Computed values

With DFT-PBE, we obtain for Mg<sub>2</sub>Sn (magnesium stannide) (space group Fm-3m) (on the lattice of Mg2Ge) (remark: doubtful) a density of electronic states g(E) within roughly 0.2 eV on either side of the Fermi level of 0.070 states/eV per atom.
Calculations on alpha-nickel monosulfide (space group P6<sub>3</sub>/mmc) with DFT (LDA) yield a density of electronic states g(E) within roughly 0.2 eV on either side of the Fermi level of 0.599 states/eV per atom.
Calculations on Co<sub>3</sub>Fe (space group Pm-3m) with DFT-PBEsol yield a density of electronic states g(E) within roughly 0.2 eV on either side of the Fermi level of 1.075 states/eV per atom, a mean Fermi velocity ⟨v<sub>F</sub>⟩ of 3.299 10⁵ m/s, a near-E<sub>F</sub> spin polarization of -63.66 % and a highest spin magnetic moment among all atomic sites of 2.620 μB.
With AM05, we obtain for κ-Fe<sub>3</sub>AlC a density of electronic states g(E) within roughly 0.2 eV on either side of the Fermi level of 1.150 states/eV per atom, a near-E<sub>F</sub> spin polarization of -42.24 % and a highest spin magnetic moment among all atomic sites of 0.517 μB.
Calculations on SnSi<sub>4</sub>C (space group P3m1) (-0.8% biaxial strain in the (0001) plane) with DFT-PBEsol yield a density of electronic states g(E) within roughly 0.2 eV on either side of the Fermi level of 0.271 states/eV per atom, an elastic strain energy of 0.762 meV per atom and an average of the two in-plane principal stresses (tension taken as positive) of -0.707 GPa.
With DFT-PBE, we obtain for ZrWSi<sub>4</sub> (space group F222) a density of electronic states g(E) within roughly 0.2 eV on either side of the Fermi level of 0.273 states/eV per atom.
With vdW-DF-cx, we obtain for ZrPtSe<sub>4</sub> (space group P-3m1) a density of electronic states g(E) within roughly 0.2 eV on either side of the Fermi level of 0.177 states/eV per atom.
With DFT-PBE, we obtain for BP (boron phosphide) (space group P-6m2) a density of electronic states g(E) within roughly 0.2 eV on either side of the Fermi level of 0.316 states/eV per atom, a mean Fermi velocity ⟨v<sub>F</sub>⟩ of 14.11 10⁵ m/s and a relative energy vs. the sphalerite-type polymorph of 1300 meV per atom.
Calculations on CdGeN<sub>2</sub> (cadmium germanium nitride) (space group P3m1) (+2% biaxial strain in the (0001) plane) with DFT (LDA) yield a density of electronic states g(E) within roughly 0.2 eV on either side of the Fermi level of 0.135 states/eV per atom, an elastic strain energy of 7.322 meV per atom and an average of the two in-plane principal stresses (tension taken as positive) of 4.337 GPa.
Calculations on HfPd5 (space group F-43m) with revPBE yield a density of electronic states g(E) within roughly 0.2 eV on either side of the Fermi level of 0.706 states/eV per atom.
Calculations on L12 Ni<sub>3</sub>Fe with revPBE yield a density of electronic states g(E) within roughly 0.2 eV on either side of the Fermi level of 0.732 states/eV per atom, a near-E<sub>F</sub> spin polarization of -58.87 % and a highest spin magnetic moment among all atomic sites of 2.921 μB. Experiment gives Ni3Fe (Pm-3m) an ordered moment of 2.99 μB (Cu3Au type, for Fe, ordered state).
With PBEsol+D3+SOC, we obtain for Ge<sub>3</sub>C (space group P3m1) (at 4 GPa) a density of electronic states g(E) within roughly 0.2 eV on either side of the Fermi level of 0.173 states/eV per atom.